crystal & system & method & remark & KE of reflected Ar [eV] & fraction of incident energy retained by the reflected Ar [%] & exit angle of the scattered Ar from the surface normal [deg] & scattering angle of reflected Ar relative to the incident direction [deg] \\
\hline
α-cristobalite SiO$_2$(101) with 4.9 single silanols per nm², after adding 4.9 HCl per nm² & one impact of a neutral 25 eV Ar atom, incident along the normal, on a line that passes 1.69 Å from H 0.7 Å above the top and 1.79 Å from O at the top, slab at 0 K & r2SCAN molecular dynamics & not checked against measurements; one trajectory, not a mean & 2.81 & 11.2 & 14 & 166 \\
initially bare Si(100), with buckled dimers (p(2×2)), after adding 10.2 Cl per nm² & one impact of a neutral 15 eV Ar atom, incident along the normal, aimed at a point 0.1 Å from the middle of the widest gap between the top atoms, on a line that passes 0.29 Å from Cl 1.1 Å below the top and 0.60 Å from Si 3.0 Å below the top, slab at 0 K & r2SCAN molecular dynamics & not checked against measurements; one trajectory, not a mean & 0.48 & 3.2 & 39 & 141 \\
unterminated amorphous Al$_2$O$_3$ & one impact of a neutral 15 eV Ar atom, incident along the normal, aimed at a point 0.1 Å from the middle of the widest gap between the top atoms, on a line that passes 0.60 Å from O 1.6 Å below the top and 1.78 Å from Al 1.7 Å below the top, slab at 0 K & r2SCAN molecular dynamics & not checked against measurements; one trajectory, not a mean; a learned potential made the glass & 2.54 & 17.0 & 9 & 171 \\
β-Si$_3$N$_4$(0001), bare and reconstructed & one impact of a neutral 35 eV Ar atom, incident along the normal, aimed at a point 0.1 Å from the middle of the widest gap between the top atoms, on a line that passes 0.24 Å from N 1.7 Å below the top and 1.54 Å from Si 1.9 Å below the top, slab at 0 K & r2SCAN molecular dynamics & not checked against measurements; one trajectory, not a mean & 4.32 & 12.4 & 17 & 163 \\